ωB97M-V//r²SCAN+rVV10 predicts that the reaction H2S → SH* + H* (dissociative adsorption) on InAs(110) surface without adsorbates (1.57 nm² cell) (remark: not checked against measurements) has an adsorption energy of the reactant before it reacts (negative values mean binding) of -0.73 eV, an energy change on going from the separated reactants to the product of 0.17 eV and a reaction energy ΔE, separated reactants → product, at the most favorable site found of -0.86 eV.
HSE06 on r²SCAN geometries gives a Ga atom (bonded to 4 O; 2.77 Å from the defect) at interstitial H (charge -1; as a hydroxyl; nearest metals Zn at 2.3 Å, Zn at 2.5 Å, Zn at 2.6 Å, Zn at 2.6 Å and Ga at 2.8 Å) in non-crystalline Ga-Zn oxide of metal composition Ga:Zn = 1:1 (remark: such values missed their lab check; a learned potential made the glass; metals trap two of the electrons; the sign means little, as η is near 1) a C_Q(⁷¹Ga) of -8.9 MHz.
DFT-r2SCAN gives Gd replacing Sc (Gd_Sc) in ordered Sc0.125Al0.875N (space group Cm, #8) (an ordered alloy) a minimum Gd–N interatomic distance in charge state +1 of 2.15 angstrom and a Gd off-site displacement, q = +1 of 0.16 angstrom.
transition-state theory with Eckart tunneling on ωB97M-V//ωB97X-D3(BJ) predicts that the gas-phase reaction SiHCl2I + HI → SiCl2I2 + H2 (remark: this method missed its lab check on rates) has a log₁₀ of the second-order rate constant (cm³ molecule⁻¹ s⁻¹) in the infinite-pressure limit at 100 °C of -39.5, a log₁₀ of the second-order rate constant (cm³ molecule⁻¹ s⁻¹) in the infinite-pressure limit at 200 °C of -34.0, a log₁₀ of the second-order rate constant (cm³ molecule⁻¹ s⁻¹) in the infinite-pressure limit at 300 °C of -30.4 and a log₁₀ of the second-order rate constant (cm³ molecule⁻¹ s⁻¹) in the infinite-pressure limit at 400 °C of -27.8.
DFT-PBEsol predicts that the band of the symmetric C-H stretch of CH3 bonded to N (mixed with the C-H stretch of CH3 bonded to N; the lower in wavenumber of 2 such; 4 modes per cell) at the reacting site after the step N-H* + Hf(NMe2)4 → N-Hf(NMe2)3* + HNMe2 on amorphous Si3N4 surface terminated with 4.3 NH2 and 4.3 NH groups per nm² (1.2 nm² cell) (remark: not checked against measurements; one small patch, and a learned potential made the glass; the product may have lower forms; rough, from few k-points) has an IIR per cell (in-plane, x + y) of 360 km/mol.
G0W0 from r²SCAN + r²SCAN relaxation energies gives Pb replacing Ga (Pb_Ga) in luzonite Ga0.75Al0.25As (space group P-43m, #215) (an ordered alloy) (remark: spin-orbit coupling matters here, and is left out; not converged with the cell's size; not checked against measurements) an E(+/0) - E_VBM of 1.39 eV.
DFT-r2SCAN gives a Ga atom (neighbours O at 1.84, 1.88, 1.96, 1.96 and 2.02 Å; nearest metal Ga at 2.97 Å; 2.41 Å from the defect) at interstitial H (charge +1; as a hydroxyl; nearest metals Ga at 2.4 Å, Ga at 2.4 Å, Ga at 2.5 Å, Ga at 2.5 Å and Ga at 2.6 Å) in amorphous-phase Ga2O3 (remark: not checked against measurements; a learned potential made the glass; without the cell's charged background, about 0.2 eV higher per unit of positive charge; with the core hole its sign may differ) an initial-state ΔBE(Ga 1s) vs. the Ga mean in the defect-free film of 0.00 eV and a defect-induced initial-state shift in the Ga 1s binding energy of the same atom of 0.58 eV.
ωB97X-D3(BJ) predicts that the gas-phase reaction PtH3F3 + H2 → PtH4F2 + HF has a reacting H–H bond distance in reactant 2 of 0.76 angstrom and a MBO(H–H) for the reacting bond in the second reactant of 1.00.
optB88-vdW//rev-vdW-DF2 predicts that the reaction Al(Me-amd)Cl* → AlCl* + Me-amd* on Al/Ru-terminated RuAl(110) (Me-amd: N,N'-dimethylacetamidinate) (remark: this method puts whole depositions too far uphill) has a reaction energy for separately adsorbed reactants and products of 0.12 eV.
BEEF-vdW on rev-vdW-DF2 geometries gives an ordered monolayer of the amine C8H19N (R-NH2 → RNH2*, R = octyl) on bare RuO2(110) (5.1 molecules per nm², 2 per cell) (remark: not checked against measurements; r2SCAN+rVV10's magnetism here may be an artefact) a bare-substrate work function of 5.78 eV.
rev-vdW-DF2 predicts that the band of the Si-H stretch of SiH bonded to three Mo (one mode per cell) at the reacting site before the step Cl* + SiH3* → SiH3Cl (earlier: SiH3Cl dissociates at its bond to Cl) on bare (110)-oriented Mo (1.1 nm² cell) (remark: such values missed their lab check in r2SCAN+rVV10) has a harmonic normal-mode frequency of 2126 cm-1.
DFT-PBEsol predicts that zirconium dioxide (space group P42/nmc, #137) (tetragonal structure, in tension along [110], other stresses relaxed) (remark: not checked against measurements; in r2SCAN an instability sets in before the peak) has a nominal tensile strain at the stress maximum of 48.8 %.
DFT-HSE06 predicts that a V_N–O pair near the Si3N4/GaN heterointerface on the polar faces (6.0 Å into the GaN from interface 2, the N face, (000-1), of GaN against Si3N4) (remark: one site in one model; not checked against measurements) has a passivation energy ΔE_pass w.r.t. molecular O2 at EF − E_VBM = Eg/2 in GaN (< 0 if exothermic) of -5.13 eV and a passivation reaction energy (negative if exothermic) from H2O, releasing H2 (Fermi level at mid-gap of GaN) of -2.52 eV.
ωB97M(2) with measured sublimation enthalpies predicts that the reaction Ir(CH2CHCH2)(CO)3(g) + 1/2 O3(g) → Ir(s) + CH2CCH2(g) + 3 CO(g) + 1/2 O2(g) + 1/2 H2O(g) (remark: the same calculation in ωB97M-V missed its lab check) has an enthalpy change of the reaction at 298 K of 1.06 eV.
rev-vdW-DF2 gives Si2Cl6 on the Co-precovered (20.5 atoms nm⁻²), Co/Si-terminated CoSi(100) surface (1.17 nm² cell) (remark: it may split as it lands) a nearest-neighbour Cl_ads–Co_surf distance of 2.40 angstrom, a longest Cl–Si bond in the adsorbed species of 2.09 angstrom and a silicon–silicon bond length in the adsorbate of 2.36 angstrom.
DFT-HSE06 predicts that La replacing Hf complexed with W replacing Hf (La_Hf–W_Hf) in ordered Hf0.5Zr0.5O2 (space group Pc, #7) (polar orthorhombic phase, Hf and Zr in alternate (001) planes, charge -2, spin 3/2, about C1 symmetry, nucleus: O with 1 W at 2.08 Å, 2 Zr at 2.10 to 2.14 Å and 1 La at 2.29 Å, 2.08 Å from the atom with the most spin) has an isotropic hyperfine parameter a for ¹⁷O of 1.17 MHz, an anisotropic ¹⁷O hyperfine coupling constant b (A∥ = a + 2b) of 1.57 MHz, a ¹⁷O quadrupole coupling constant of 2.44 MHz, an EFG asymmetry parameter η of 0.42, a ∫(ρ↑ − ρ↓) dV over the atom's Voronoi cell of 0.088 electrons and a Ns↑ − Ns↓ in the atom's PAW sphere of -0.001 electrons.
DFT-r2SCAN predicts that a free-standing 0.43 nm diameter [111] nanowire of tantalum monocarbide (space group Fm-3m, #225) (10 atoms per repeat, as Ta5C5) (remark: partly reconstructed from the ideal cut; magnetic here, unlike the bulk, perhaps spuriously; another spin state competes; a lower magnetic state may have been missed) has a N(EF) of 0.188 states/(eV atom).
ωB97X-D3(BJ) gives the initial complex formed between RhH(CO)3 and H2S in the gas phase before the oxidative-addition step that yields RhH2(SH)(CO)3 (singlet) a S–H separation for the bond that undergoes scission in the reaction of 1.34 angstrom, a Mayer bond order of the reaction's scissile S–H bond of 0.96, a d(Rh–S) for the bond formed by the reaction of 2.50 angstrom, a Mayer bond order of the new Rh–S bond made by the reaction of 0.47, a d(Rh–H) for the bond formed by the reaction of 3.10 angstrom and a Mayer bond order of the new Rh–H bond made by the reaction of 0.00.
DFT-r2SCAN gives CuBe (space group Pm-3m) (in tension along [110], other stresses relaxed) (remark: past the first instability in r2SCAN) an energy relative to the unstrained structure at 22.5% tensile strain of 255.5 meV atom⁻¹ and an energy relative to the unstrained structure at 25% tensile strain of 299.2 meV atom⁻¹.
r²SCAN on HSE06 geometries predicts that Li on Ga's site next to Sc on Ga's site in wurtzite GaN (space group P63mc) (charge -1, spin 1/2, about C1 symmetry, nucleus: Ga with 4 N at 1.93 to 1.95 Å, 1.94 Å from the atom with the most spin, the higher in isotropic coupling's size of 2 such) (remark: the isotropic part lacks core polarization; in a test radical the isotropic part was over 25% off the all-electron value) has an A_iso(⁶⁹Ga) of -99.6 MHz and a dipolar hyperfine coupling T(⁶⁹Ga) (A∥ = A_iso + 2T) of -0.62 MHz.
vdW-DF2 gives HMDSZ adsorbed on clean titanium(0001) (coverage 0.84 per nm², intact) (remark: the same calculation in r2SCAN+rVV10 missed its lab check; at best metastable, as a reacted form is lower in r2SCAN+rVV10) an adsorption energy, defined as E(adsorbate/surface) − E(surface) − E(free adsorbate) of -0.50 eV.
r²SCAN+rVV10//rev-vdW-DF2 gives BHF2 adsorbed on Pt(111) (remark: the same calculation in rev-vdW-DF2 missed its lab check on binding energies; some starts fell apart, so it may be short-lived) an adsorption free energy in the harmonic approximation at 200 °C and 10 Pa of 0.86 eV, an adsorption free energy in the harmonic approximation at 300 °C and 10 Pa of 1.05 eV and an adsorption free energy in the harmonic approximation at 400 °C and 10 Pa of 1.25 eV.
DFT-PBEsol gives tetragonal (P42/nmc) Hf0.25Zr0.75O2 with Ti on 3.12% of the cation sites (stress-free, one quasi-random Zr24Hf7TiO64 cell) (remark: not checked against measurements) a direction-averaged optical permittivity of 5.53.
DFT-PBEsol gives rocksalt-structured GaN with 4.17% of its cation sites taken by Li and 4.17% by P (stress-free, one quasi-random Ga44Li2P2N48 cell) (remark: the same calculation in r2SCAN+rVV10 missed its lab check) a ΔE vs. wurtzite (B4) of 775.2 meV per formula unit.